Computed values

compound, symmetry, case, functional, remark, result
Ag1 Pt1, "P-6m2, No. 187", -, r2SCAN meta-GGA, -, "min. optical phonon freq. at Γ (imag. as negative) 59.54 1/cm; ρ_ab (phonon-limited, 300 K) 4.374 μΩ-cm; phonon-limited electrical resistivity ρ_c at 300 K 4.553 μΩ-cm; total EPC strength λ 0.234; 300 K electron mean free path 23.39 nm"
Cr1 F6 Ni1, "R-3, No. 148", -, MACE-MPA-0 (machine-learned potential), -, min. optical phonon freq. at Γ (imag. as negative) 93.82 1/cm
Co2 In1 Mg1, "Fm-3m, No. 225", -, GGA-PBEsol, -, min. optical phonon freq. at Γ (imag. as negative) 178.5 1/cm
Ag1 As1 K1 Rb1, "P21/m, No. 11", -, GGA-PBEsol, -, min. optical phonon freq. at Γ (imag. as negative) 55.87 1/cm
B1 K1 Mg1 O3, "C2/c, No. 15", -, SevenNet-0 (machine-learned potential), -, min. optical phonon freq. at Γ (imag. as negative) 84.88 1/cm
Al2 Mn7, "P-3m1, No. 164", -, PET-OMat-S (machine-learned potential), -, min. optical phonon freq. at Γ (imag. as negative) 129.5 1/cm
Ca2 Cd1 Te4 Zn1, "I-4, No. 82", -, r2SCAN meta-GGA, -, min. optical phonon freq. at Γ (imag. as negative) 43.71 1/cm; average κ_L at 300 K 1.266 W/(m·K); κ_L perpendicular to c at 300 K 1.322 W/(m·K); κ_ph ∥ c at 300 K 1.152 W/(m·K); average κ_L at 300 K (isotopically pure) 1.274 W/(m·K)
Zn2OS, I-42d, -, MACE-MPA-0 (machine-learned potential), -, min. optical phonon freq. at Γ (imag. as negative) 94.46 1/cm
phosphorus pentafluoride (PF5), "P63/mmc, No. 194", -, PET-MAD-S 1.6+D3(BJ) (machine-learned potential), -, min. optical phonon freq. at Γ (imag. as negative) 55.88 1/cm
Ni7 Rh1, "Fm-3m, No. 225", -, PET-OMat-S (machine-learned potential), -, min. optical phonon freq. at Γ (imag. as negative) 120.2 1/cm
LiYTe2, I41/amd, -, GGA-PBEsol, -, min. optical phonon freq. at Γ (imag. as negative) 42.55 1/cm
Fr4 Na4 Se1 Te3, "I4mm, No. 107", +2% uniaxial strain parallel to [110], PET-MAD-S 1.6 (machine-learned potential), -, min. optical phonon freq. at Γ (imag. as negative) 19.69 1/cm
Fe1 In1 Zr2, "P4/mmm, No. 123", -, r2SCAN meta-GGA, doubtful: it relaxed to a cell whose proportions differ from the given one's by over 8%, min. optical phonon freq. at Γ (imag. as negative) 100.7 1/cm
Al2 Cu1 Zr2, "P4/mbm, No. 127", -, PET-OMat-S (machine-learned potential), -, min. optical phonon freq. at Γ (imag. as negative) 75.67 1/cm
Ni1 Pd1 Sr1 Zn1, "R3m, No. 160", -, GGA-PBEsol, -, min. optical phonon freq. at Γ (imag. as negative) 60.76 1/cm
As1 Bi1 In3 P1, "Imm2, No. 44", -, GGA-PBEsol, -, min. optical phonon freq. at Γ (imag. as negative) 27.04 1/cm; average κ_L at 300 K 3.767 W/(m·K); average κ_L at 300 K (isotopically pure) 3.769 W/(m·K)